First-principles data

Compound  Space group  System  Theory  Result
Mo1 S24 Sc23 Se24  P1  (010) face  r²SCAN  surface energy σ 0.30 J m⁻²
Nb3Al2C2  I4/mmm  (110) surface  r²SCAN  work function Φ 3.72 eV
strontium tantalum oxide (Sr5Ta4O15)  P-3m1  -  r²SCAN  magnetization M 0.00 μB/atom
intermetallic Mg2Ag3Ga  Cmmm  -  r²SCAN  formation enthalpy -0.13 eV per atom
Al9 Cu1 Mg2 Nb4 Sc2 Zr2  R-3m  -  GGA-PBEsol  bulk modulus B0 115 GPa
cadmium sulfide (CdS)  C2/m  -  r2SCAN+rVV10  mean specific surface energy of the Wulff polyhedron 0.40 J m⁻²; proportion of the equilibrium particle surface occupied by the dominant facet type 44 %; equilibrium crystal shape (ECS) flatness 1.72; elongation of the equilibrium morphology 1.17; sphericity of the Wulff shape 0.84; energy of formation of a 5 nm nanocrystal -0.614 eV per atom
scandium bismuth arsenide (Sc4BiAs3)  Pm-3m  -  r2SCAN+rVV10  formation enthalpy -1.34 eV per atom
Cs2CdSiO4  I-4  -  HSE  V/N 18.8 Å³/atom